First-principles data

| formula | system | method | remark | shortest Cu-Al distance (adsorbate Cu, surface Al) [Å] | shortest O-Al distance (adsorbate O, surface Al) [Å] | shortest C-Al distance (adsorbate C, surface Al) [Å] | longest Cu-C bond length in the adsorbate [Å] | longest C-C bond length in the adsorbate [Å] | longest O-C bond length in the adsorbate [Å] |
|---|---|---|---|---|---|---|---|---|---|
| Cu(hfac)(cod) adsorbed on Al-terminated θ-CuAl2(001) | cod: 1,5-cyclooctadiene, hfac: hexafluoroacetylacetonate | rev-vdW-DF2 | a bond is so stretched that an adsorbate may be little more than its pieces; some starts fell apart, so it may be short-lived | 2.45 | 1.82 | 2.11 | 2.28 | 1.55 | 1.50 |